monoclinic Pt2GeSi (Pm, No. 6), neutral Si-on-Ge antisite defect (site 2 of 4), 32-atom host supercell | rev-vdW-DF2 | density of states within about 0.4 eV of the Fermi energy 0.267 states/eV per atom
hexagonal W3MoN4 (P-6m2, No. 187), substitutional O impurity at the N site (next to 6 W), substitution level 1/12 | DFT-r2SCAN | density of states within about 0.4 eV of the Fermi energy 0.453 states/eV per atom
GaBBi2 (P3m1), neutral Ga interstitial, 36-atom cell | DFT-r2SCAN | density of states within about 0.4 eV of the Fermi energy 0.244 states/eV per atom
In5AlN2Sb4 (Pm) | DFT-r2SCAN | density of states within about 0.4 eV of the Fermi energy 0.148 states/eV per atom